{"compound": "CsSeO3F", "space_group": "P2_1/c, #14", "method": "r2SCAN", "hole effective mass at 14° from the normal to the ab plane [m₀]": 38, "b-axis hole effective mass [m₀]": 49}
{"compound": "YSc2ZrO", "space_group": "P4/mmm, #123", "method": "r2SCAN", "average volume per atom [Å3/atom]": 20}
{"compound": "V2CoNi", "space_group": "P4/mmm, #123", "method": "r2SCAN", "density of states at the Fermi level [per eV per atom]": 0.86}
{"compound": "MgIrSn", "space_group": "P4/nmm, #129", "method": "r2SCAN", "average QTAIM atomic volume of Mg [Å^3]": 6.2, "average QTAIM atomic volume of Ir [Å^3]": 24.0, "average QTAIM atomic volume of Sn [Å^3]": 28.4}
{"compound": "Na2LaYTe4", "space_group": "P2/m, #10", "method": "r2SCAN+rVV10", "E_hull [meV/atom]": 7, "atomization energy per atom [eV atom⁻¹]": 4.21, "mass per unit volume [g/cc]": 4.98, "SOC-corrected formation energy [eV atom⁻¹]": -1.597}
{"compound": "Cs2RbSb2Cl9", "space_group": "P-3m1, #164", "method": "r2SCAN+rVV10", "EFG Vzz (Cs) [×10²¹ V/m²]": 0.47, "(Vxx − Vyy)/Vzz at the Cs site": 0.00, "magnitude of CQ(Cs) [MHz]": 0.039, "highest nuclear quadrupole resonance frequency of cesium [MHz]": 0.008, "EFG Vzz (Rb) [×10²¹ V/m²]": 0.092, "(Vxx − Vyy)/Vzz at the Rb site": 0.00}
{"compound": "Hf2Ta4C3As3", "space_group": "C2/c, #15", "method": "r2SCAN", "EFG Vzz (Hf) [×10²¹ V/m²]": -5.19, "(Vxx − Vyy)/Vzz at the Hf site": 0.24, "magnitude of CQ(Hf) [MHz]": 423, "highest nuclear quadrupole resonance frequency of hafnium [MHz]": 90.1}
{"compound": "CaZrSb2", "space_group": "R-3m", "method": "r2SCAN+rVV10", "average QTAIM atomic volume of Ca [Å^3]": 14.6, "average QTAIM atomic volume of Zr [Å^3]": 16.3, "average QTAIM atomic volume of Sb [Å^3]": 40.4}
{"compound": "HfRh4In3", "space_group": "I4/mmm, #139", "method": "r2SCAN", "unscreened Drude plasma energy [eV]": 4.14, "smallest principal value of unscreened ħω_p [eV]": 3.32, "lowest-energy plasmon [eV]": 13.39, "opaque-surface solar absorptance α_sol [%]": 48, "light transmittance τv of a 10 nm layer [%]": 23, "hyperbolic spectral bandwidth Δ(ħω) [eV]": 0.00}
{"compound": "Cs2CuAsO4", "space_group": "P2_1/m, #11", "method": "r2SCAN shifted to the HSE06 gap", "direct-transition absorption onset at α = 1 × 10⁴ cm⁻¹ [eV]": 4.66, "calculated absorption onset relative to the band gap [eV]": 0.93, "direct-transition absorption onset at α = 10 × 10⁴ cm⁻¹ [eV]": 4.82, "α at 589 nm (direct transitions only) [per μm]": 0.00, "ideal PCE at 0.5 μm absorber thickness (direct transitions only) [%]": 0.0}
{"compound": "HfPd2Au4", "space_group": "C2/m, #12", "method": "r2SCAN", "partial DOS of Hf 5d states at EF per eV and Hf atom": 0.28, "partial DOS of Pd 4d states at EF per eV and Pd atom": 0.10, "partial DOS of Au 5d states at EF per eV and Au atom": 0.059}
{"compound": "Hg2(CN2)Cl2", "space_group": "P2_1/c, #14", "method": "r2SCAN shifted to the HSE06 gap", "direct-transition absorption onset at α = 1 × 10⁴ cm⁻¹ [eV]": 3.65, "calculated absorption onset relative to the band gap [eV]": 0.57, "direct-transition absorption onset at α = 10 × 10⁴ cm⁻¹ [eV]": 4.37, "α at 589 nm (direct transitions only) [per μm]": 0.00, "ideal PCE at 0.5 μm absorber thickness (direct transitions only) [%]": 0.8}